DD-PBE0 on HSE06 geometries predicts that Au incorporated on the Zr sublattice in baddeleyite (zirconium dioxide) (charge +2, spin 1/2, about C1 symmetry, nucleus: O with 1 Au at 2.04 Å and 3 Zr at 2.19 to 2.42 Å, 2.71 Å from the atom with the most spin) has a ¹⁷O Fermi contact term of -3.65 MHz, a ¹⁷O dipolar hyperfine coupling T (A∥ = a_iso + 2T) of -4.54 MHz, an e²qQ/h for ¹⁷O of -8.24 MHz and a Voronoi atomic spin population ρ of 0.024 electrons.

DD-PBE0 on HSE06 geometries gives a pair made of S incorporated on the O sublattice and an O self-interstitial in α-quartz silicon dioxide (charge +1, spin 1/2, about C1 symmetry, nucleus: O with 2 Si at 1.59 to 1.63 Å, 2.93 Å from the atom with the most spin) a ¹⁷O Fermi contact term of -2.21 MHz, a ¹⁷O dipolar hyperfine coupling T (A∥ = a_iso + 2T) of -2.21 MHz, an e²qQ/h for ¹⁷O of -5.09 MHz and a Voronoi atomic spin population ρ of 0.012 electrons.

r²SCAN on HSE06 geometries gives Ir incorporated on the Hf sublattice in monoclinic hafnia (charge 0, spin 1/2, about C1 symmetry, nucleus: O with 1 Ir at 1.97 Å and 2 Hf at 2.07 to 2.09 Å, 1.97 Å from the atom with the most spin) (remark: in a test radical the isotropic part was over 25% off the all-electron value) a ¹⁷O Fermi contact term of -4.11 MHz and a ¹⁷O dipolar hyperfine coupling T (A∥ = a_iso + 2T) of -5.34 MHz.

HSE06 gives interstitial Ru in alpha-Al2O3 (space group R-3c) (charge -1, spin 1/2, about C1 symmetry, nucleus: O with 4 Al at 1.88 to 2.11 Å and 1 Ru at 2.52 Å, 2.52 Å from the atom with the most spin) (remark: this charge is never the stable one) a ¹⁷O Fermi contact term of -31.7 MHz, a ¹⁷O dipolar hyperfine coupling T (A∥ = a_iso + 2T) of -3.82 MHz, an e²qQ/h for ¹⁷O of 2.43 MHz, an asymmetry of the EFG tensor of 0.84, a Voronoi atomic spin population ρ of 0.031 electrons and a spin-up minus spin-down s occupation in the atom's PAW sphere of 0.003 electrons.